Simulation summary

clean molybdenum (110) surface, reaction AlCl3 → AlCl3* (between the inhibitors) at a full inhibitor layer of butanethiol (bound by BuSH → C4H9S* + ½ H2; 5.9 per nm²), less one molecule per cell,, surface cell area 1.54 nm², p = 10 Pa | transition-state theory on optB88-vdW//r²SCAN+rVV10 (remark: not checked against measurements; from a constrained structure, not a true saddle; the top may be a constrained point on the way into the layer; with estimated vibrations) | Arrhenius parameter E_a for the rate constant from the adsorbed state at 250 °C: 0.60 eV | base-10 logarithm of the unimolecular rate constant from the adsorbed state in s⁻¹ at 250 °C: 7.1 | log10 of the rate constant of the reverse reaction in s⁻¹ at 250 °C: -4.2 | log10 of the reaction probability at 250 °C: -4.3
amorphous SiO2 with 4.1 OH per 100 Å² of surface, reaction C10H23Si* + H2 → C10H24Si + H* at a full inhibitor layer of (dimethylamino)dimethyl(octyl)silane (bound by SiMe2(nOct)(NMe2) + H* → SiC10H23* + C2H7N; 2.8 per nm²), surface cell area 1.45 nm², p = 10 Pa | transition-state theory on ωB97M-V//r²SCAN+rVV10 (remark: r2SCAN+rVV10 missed its lab check on layers' densities and losses; crowded by its periodic images; one patch of a glass that a learned potential made; the reference surface relaxed to a lower form; the slab has a lower form) | log10 of the net rate per site in s⁻¹ at 150 °C, ignoring competing reactions: -27.9 | log10 of the net rate per site in s⁻¹ at 250 °C, ignoring competing reactions: -22.1 | log10 of the net rate per site in s⁻¹ at 350 °C, ignoring competing reactions: -18.2 | log10 of the net rate per site in s⁻¹ at 450 °C, ignoring competing reactions: -15.3